Calculated properties

Q: What does DFT (PBEsol) give for bromine incorporated on the selenium sublattice (Br_Se) in Sn2S3Se in R-3m (sublattice concentration 1/4)?
A: The unit cell dimension a is 7.502 angstrom, the lattice constant c is 17.77 angstrom, the mean dopant–neighbour distance over the 3 closest atoms is 2.875 angstrom and the atomic volume change ΔΩ/Ω0 is 0.269 %.

When Ta (Im-3m) is measured, the mean surface energy is 2.5 J/m² (solid-vapor, at the melting point).
Task: estimate the DFT (PBE) result for the (001) bcc tantalum metal surface (6.6 Å thick) (remark: doubtful: it includes the strain energy of another functional's geometry).
Answer: surface energy γ 2.8 J/m^2

Q: What does DFT (PBE) give for the (100) facet of KAlF4 (potassium aluminum tetrafluoride) in I-4m2 (14.6 Å thick)?
A: The EA is 2.7 eV.

Task: estimate the r2SCAN meta-GGA result for BaSrZrSnO6 in I4/mmm.
Answer: heat of formation -3.0 eV atom⁻¹

Task: estimate the PBE+D3(BJ) result for phosphorus incorporated on the sulfur sublattice (P_S) (site 2 of 7) in W4S7Te in P3m1 (sublattice concentration 1/21) (remark: doubtful).
Answer: net spin magnetisation per cell 0.123 μ_B and maximum site-projected spin moment 0.015 μ_B

Q: What does DFT (PBEsol) give for the (010) surface of InAl2PAs2 in Cm (8.1 Å film)?
A: The surface energy γ is 0.7 J/m^2.

Task: estimate the MS2 result for a 2D sheet of NbSTe in R3m (2-layer slab) (remark: doubtful).
Answer: work function φ 5.0 eV

Q: What does r2SCAN meta-GGA give for the (100) surface of TiVGe2Si2 in C2 (4.2 Å film) (remark: doubtful: it includes the strain energy of another functional's geometry)?
A: The surface energy γ is 1.4 J/m^2.

Task: estimate the DFT (PBE) result for the neutral palladium vacancy (V_Pd) in L10 PdPt (32-atom simulation cell).
Answer: average outward relaxation of the first-neighbor shell around the defect -0.056 angstrom and largest displacement of a host atom 0.079 angstrom

Task: estimate the PW91 result for In substituting for Sn (next to 1 Si and 3 Sn) in Sn2GeSi in R3m (1 in 14) (remark: doubtful: it includes the strain energy of another functional's geometry).
Answer: substitutional energy 0.2 eV

In experiments on LiNiO2 (rhombohedral CsCl2I type, R-3m), the density is 4.81 g/cm³.
Task: estimate the DFT (PBE) result for LiNiO2 in C2/m.
Answer: unit cell dimension a 5.204 angstrom, cell length b 2.806 angstrom, lattice constant c 5.121 angstrom, density ρ 4.694 g/cm³, mean nearest-neighbour (NN) spacing 1.958 angstrom and interaxial angle β in the conventional cell 112.5 deg

Task: estimate the WC result for MgTiO3 (magnesium metatitanate) in C2/m (remark: doubtful).
Answer: electron effective mass 5.21 m_0

Q: What does DFT-LDA give for the (100) Y4SeSTe4 surface in Imm2 (4.4 Å thick)?
A: The surface energy γ is 0.7 J/m^2.

Q: What does DFT (PBE) give for the (100) surface of TiNiGe2 in Pmn21 (7.7 Å film)?
A: The electronic density of states near the Fermi level (within about 0.2 eV) is 0.613 states/eV per atom.

Q: What does DFT (PBE) give for ZrSnGeSiO8 in P-1?
A: The volume is 11 Å3/atom.

Q: What does WC give for a film, in (001) orientation, of TiSi2 (titanium disilicide) (with a thickness of about 7 Å)?
A: The electronic density of states near the Fermi level (within about 0.2 eV) is 0.457 states/eV per atom.